DFT results

We ran r²SCAN on SrPd2P2 [P4/mmm] and found that its P–P nearest-neighbor distance is 2.30 Å, its Pd–P nearest-neighbor distance is 2.51 Å and its Sr–P nearest-neighbor distance is 3.19 Å.